First-principles data

the gas-phase reaction Ru(Me-amd)2(CO)2 → Ru(Me-amd)(CO)2 + Me-amd (Me-amd: N,N'-dimethylacetamidinate) was studied in a collision-limit estimate on ωB97M-V//PBE0-D3(BJ) with Lindemann falloff (remark: not checked against measurements), where its log10 of the upper-bound first-order rate constant (s⁻¹) at 300 °C under 100 Pa of N2 equals -6.1.